Computed values

With r2SCAN, we obtain for V interstitial at the perfect screw dislocation in Si (space group #227) (Burgers vector 1/2⟨110⟩, line along ⟨110⟩, core structure: glide set, reconstructed with a double period, one defect per 15.4 Å of line) a nearest-neighbour distance of V in the bulk, charge state +1 of 2.47 Å, a Löwdin partial charge of V in the bulk for the +1 charge state of 0.61 e and a Hirshfeld magnetic moment of V in the bulk in charge state +1 of 2.41 Bohr magnetons.